At the TASK on r2SCAN geometries level, crystalline AlSb (F-43m) containing 6.25 Te_Sb impurities per hundred Sb sites (1.1×10²¹ cm⁻³) (periodic array of neutral dopants, at the undoped r2SCAN+rVV10 lattice, no spin-orbit coupling) (remark: not checked against measurements) shows an energy of the conduction valley at L relative to the band edge (undoped host) of 0.373 eV, a change on doping in the energy of the conduction valley at L relative to the band edge of -0.006 eV, an energy of the conduction valley at Γ relative to the band edge (undoped host) of 0.956 eV and a change on doping in the energy of the conduction valley at Γ relative to the band edge of -0.116 eV.

At the TASK on r2SCAN+rVV10 geometries level, an MFM capacitor at V = 0 (film: Pca21 Hf₀.₅Zr₀.₅O₂ (001), both electrodes: TiN (111) with Ti termination) (8 cation planes thick, ordered alloy, rock-salt TiN strained to fit the film, abrupt single-domain model, polarization counted from cubic fluorite, with Ta in place of all the outermost cations and 1/2 O added for each outermost cation at its top interface, polarized toward the top interface) (remark: not checked against measurements) shows an out-of-plane electric field in the film (negative if it opposes the polarization) of 1.7 MV/cm.

According to r2SCAN, substitutional silicon (Si_Ga) near the interface in an amorphous Al₂O₃-on-InGaZnO₄ stack, both layers amorphous (0.3 Å into the amorphous InGaZnO4 from interface 2, at a site bonded to 5 O) (remark: one site in one model; a metastable level in HSE06; the glass itself may hold the carrier; involves a charge at which the stack's own anions bond to each other; not converged with the cell's size; an unsure charge correction; the same calculation in HSE06 missed its lab check) has a transition level above valence band of amorphous InGaZnO4 (+3/+2) of 0.28 eV.

At the HSE06 level, an O vacancy near the interface of amorphous Al2O3 on bixbyite In2O3(001) (4.0 Å into the amorphous Al2O3 from interface 1, at a site bonded to 3 Al) (remark: one site in one model; one charge is only metastable; includes a wider rearrangement of the stack; not converged with the cell's size; a lower structure may be missing; this method missed its lab check) shows a transition level above valence band of bixbyite In2O3 (+2/+1) of 4.23 eV, a transition level below conduction band of bixbyite In2O3 (+2/+1) of -1.63 eV, a transition level above valence band of amorphous Al2O3 (+2/+1) of 4.24 eV, a transition level below conduction band of amorphous Al2O3 (+2/+1) of 1.19 eV, a transition level above valence band of bixbyite In2O3 (+2/0) of 3.65 eV and a transition level below conduction band of bixbyite In2O3 (+2/0) of -1.04 eV.

At the rev-vdW-DF2 level, an ordered monolayer of the phosphonic acid C11H23O3P (R-PO(OH)2 → RPO3H* + ½ H2, R = undec-10-enyl) on pristine Au(111) (4.58 molecules per nm², 1 per cell) (remark: this kind of calculation missed its lab check; such changes were mostly too negative; without the herringbone reconstruction) shows a change in work function on coating of -0.85 eV.

According to PBE0-D3(BJ)//ωB97X-D3(BJ), neutral loss of H₂O on electron ionization of gaseous Cr(CO)₄(OH₂) (products: Cr(CO)₄⁺ + H₂O + 2 e⁻) (remark: not checked against measurements; a ground state's spin is unsure) has a thermochemical threshold energy at 0 K of 7.91 eV.

At the transition-state theory on r2SCAN+rVV10 level, the reaction Hf-O + H2S → Hf-SH + H-O of one molecule with one Hf-O bond in non-crystalline HfSiO₄ (at one 2.09 Å bond picked for a low transition state, with the attacked Hf bonded to 6 O, and the leaving O to 3 Hf at angles of 97° and 151° to the bond) (remark: not checked against measurements; a learned potential made the glass; other bonds change too; the attacked bond doesn't fully break; no tunnelling or back reaction) shows a log10 of the prefactor in s⁻¹ (including the zero-point term, 25 °C) of 14.1, a log10 of the prefactor in s⁻¹ (including the zero-point term, 400 °C) of 13.6 and a log10 of the prefactor in s⁻¹ (including the zero-point term, 900 °C) of 13.5.

At the r2SCAN+rVV10 level, a C atom (bonded to H and 2 C) of intact adsorbed hexafluoroacetylacetone (enol) on clean InP(110) slab (coverage 0.68 per nm²) shows a bond length C-H of 1.08 Å, a shortest bond length C-C of 1.35 Å, a longest bond length C-C of 1.49 Å and a height above the adsorbate-free surface's top heavy atom of 1.8 Å.

At the r2SCAN level, Reᵢ in hexagonal niobium diboride in P6/mmm, no. 191 (remark: not checked against measurements; the ideal crystal is unstable in this method; it pushes an atom of B off its site) shows a solution energy (against bulk Re) of 8.57 eV.

According to HSE06, Coᵢ in zinc-blende boron arsenide (in the lowest form on its migration path) (remark: not checked against measurements) has an isotropic principal value of the elastic dipole (positive if it expands the crystal) (charge +1, Fermi level at the valence band top) of 10.0 eV.

According to r2SCAN, Bi at the Σ3 (111)[1-10] symmetric tilt grain boundary in bcc Mo (substituting for Mo 1.9 Å from the boundary plane, one solute atom per 0.69 nm²) (remark: this method missed its lab check) has a segregation energy from a substitutional site in bulk Mo (negative if bound) of -1.21 eV.

At the HSE06 + transition-state theory with a kT/h prefactor level, a Si dangling bond (backed by two Si and one O) near the interface of HfSiO4 on Si(001) (0.6 Å into the Si from interface 2, the lower (001) face of Si against HfSiO4, total charge 0, reaction: Si-Cl + H2O → Si-OH + HCl) (remark: one path at one site in one model; the molecule starts bonded to another atom; more than one step, with one saddle converged; not checked against measurements) shows a log10 of the zero-point-corrected forward rate per second (at 125 °C) of -5.7 and a log10 of the zero-point-corrected forward rate per second (at 400 °C) of 2.1.

At the transition-state theory on RPBE with PBEsol's prefactor level, a single Ni adatom at a type-A step edge (square microfacet) of Pd(111) (remark: the same calculation in r2SCAN+rVV10 missed its lab check on barriers; the slab's magnetism may be an artefact; the prefactor is assumed, and may be tenfold off) shows a rate per path of descending the step by exchange (25 °C) of 8.9e+07 s⁻¹, a rate per path of descending the step by exchange (100 °C) of 7.1e+08 s⁻¹, a rate per path of descending the step by exchange (250 °C) of 7.6e+09 s⁻¹ and a rate per path of descending the step by exchange (400 °C) of 2.8e+10 s⁻¹.

According to HISS, Al_Y in cubic yttrium oxide (on the Y site with 6 O neighbours at a mean 2.28 Å, net spin 0 μB at charge 0 and 1 μB at charge -1) (remark: such values missed their lab check) has a relaxation energy (charge 0, from the geometry of charge -1) of 1.37 eV, a Huang Rhys factor (charge 0, from the geometry of charge -1) of 35, an effective phonon energy (charge 0, along the 0/-1 configuration coordinate) of 35 meV and an effective phonon energy (charge -1, along the 0/-1 configuration coordinate) of 34 meV.

According to PBE0-D3(BJ)/SMD//B3LYP-D4, OH⁻-induced Si–O bond scission in Si(CH₃)(OH)₂–OSiH₃ (low-k OSG cluster model) in aqueous solution (6 further explicit waters, etchant at 1 mol/L, associative path) (remark: this method missed its lab check; the change with temperature is unreliable) has a log10 of the Eyring rate per bond in s⁻¹ (80 °C, 1 mol/L of etchant) of 2.7.

At the r2SCAN on HSE06 geometries level, the Ta_Hf-Mg_Hf associate in monoclinic hafnium oxide (charge -2, spin 1/2, about C1 symmetry, nucleus: O with 1 Ta at 1.98 Å, 1 Hf at 2.00 Å and 1 Mg at 2.04 Å, 1.98 Å from the atom with the most spin) shows a quadrupole coupling eQVzz/h of ¹⁷O of 1.30 MHz and a net spin on the atom (in its Voronoi cell) of 0.011 electrons.